{"compound": "Mo2Ir5Pt", "space_group": "No. 38", "system": "W_Mo (site 2 of 2), 1 in 8", "method": "r2SCAN meta-GGA", "length of lattice vector a [Å]": 4.408, "length of lattice vector b [Å]": 5.528, "length of lattice vector c [Å]": 9.537, "average distance from the dopant site to its 12 nearest neighbors [Å]": 2.737, "relative change in mean atomic volume [%]": 0.072}
{"compound": "La3RhSe2", "space_group": "No. 139", "system": "(100) slab, 8.5 Å film", "method": "GGA-PBEsol", "surface energy γ [J m⁻²]": 0.98}
{"compound": "Sc2AgGa2", "space_group": "No. 127", "method": "GGA-PBEsol", "average volume per atom [Å³ per atom]": 18.3}
{"compound": "Ti3W4", "space_group": "No. 166", "system": "(0001) slab, 19.0 Å film", "method": "EAM (force field)", "surface energy γ [J m⁻²]": 3.50}